With DFT-r2SCAN, we obtain for SnSi4O9 in C2 (at 6 GPa) an atomic volume of 10.7 Å3/atom.